Computed values

crystal	space group	case	theory	result
Ba₂CdAuZn₄	Pm	on the lattice of Ca2CdAuZn4	r2SCAN meta-GGA	mean distance to the nearest neighbour 2.683 Å; mean distance from the Ba site to its 17 nearest neighbours 3.348 Å
Mo₂FeTe₄	P1̄	on the lattice of Mo2RuTe4	HSE06 hybrid DFT	mean distance to the nearest neighbour 2.581 Å; mean distance from the Fe site to its 9 nearest neighbours 2.647 Å
ZrSSe	-	2D sheet	r2SCAN meta-GGA	mean distance to the nearest neighbour 2.630 Å; height between the outermost atoms 3.231 Å; lattice constant a 3.643 Å; mean distance from the Zr site to its 6 nearest neighbours 2.654 Å
ScPtCo2	P4/mmm	spins 90° spiral	GGA-PBEsol	mean distance to the nearest neighbour 2.663 Å